Computed values

[r²SCAN] Y3PtAl3Ge2 [P-62m]: DOS within ~0.4 eV of EF = 0.379 states/eV per atom
[r2SCAN-L] SrCu4As2 [P42/mnm], Mg substituting for Cu, 1 in 16: DOS within ~0.4 eV of EF = 0.233 states/eV per atom
[HISS] LiPoO2Br (001) [P21/m, no. 11], 21.5 Å thick film: computed band gap Eg = 3.17 eV
[HSE] Ba3Ti2O6 (101) [I4/mmm, no. 139], 11.7 Å thick film (remark: doubtful: it includes the strain energy of another functional's geometry): surface energy γ = 0.81 J/m2
[DFT-LDA] NiAuSn3 (001) [P21/c, no. 14], 8.4 Å thick film (remark: doubtful: it includes the strain energy of another functional's geometry): surface energy γ = 0.83 J/m2
[GGA-PBEsol] TiNbW2Al12 [Pmmm, no. 47], neutral Nb on the W site (Nb_W), calculated in a cell of 32 atoms: DOS within ~0.4 eV of EF = 0.278 states/eV per atom
[PBE0] Sn2SiSe2S2 [Cm, no. 8] (remark: doubtful: the cells may differ in a second way, such as a distortion that only some of them made, so their differences needn't come from the stated change): computed band gap Eg = 2.45 eV
[HSE] ZnO (11-20) [R3m, no. 160], 4.8 Å thick film: computed minimum vertical band gap = 3.115 eV [measured: bulk ZnO (adamantine, P63mc): band gap = 3.3 eV (300 K)]
[r²SCAN] LaIrO4 [P21/c, no. 14], Rh substitutional on Ir (Rh_Ir), 1 in every 4 substituted (remark: doubtful: the cells may be in different spin or electronic states, so their differences needn't come from the stated change): DOS within ~0.4 eV of EF = 0.382 states/eV per atom
[GGA-PBEsol] Mg2Sc4SnSi3 [Amm2, no. 38]: power reflection coefficient at 589 nm = 52.06 %, index of refraction at 589 nm = 2.933, imaginary refractive index (589 nm) = 3.001, index of refraction at 193 nm = 1.258, imaginary refractive index (193 nm) = 2.392
[HISS] Nb3CN2 [P-6m2, no. 187], P substitutional on N (P_N) (site 2 of 3), 1 in every 16 substituted: DOS within ~0.4 eV of EF = 0.329 states/eV per atom
[HSE] wurtzite-stannite Cu2CdSiS4, Pt substitutional on Si (Pt_Si), 1 in every 4 substituted: computed maximum gap around the Fermi energy = 0.962 eV, computed energy gap between occupied and unoccupied states = 0.663 eV [measured: undoped Cu2CdSiS4 (wurtz-stannite, Pmn21): band gap = 2.45 eV (300 K, indirect)]
[rev-vdW-DF2] Y2InN [R-3m], C substituting for N, 1 in 7: DOS within ~0.4 eV of EF = 0.567 states/eV per atom
[r²SCAN] Ag5Al3 (11-20) [R3m, no. 160], 7.3 Å thick film: surface energy γ = 1.03 J/m2
[HSE] Ba3Hf2VO9 [P-3m1]: maximum local spin moment = 0.870 μ_B
[rev-vdW-DF2] InBr3 [C2/m], sheet, 3 layers: E_vac − E_VBM = 7.30 eV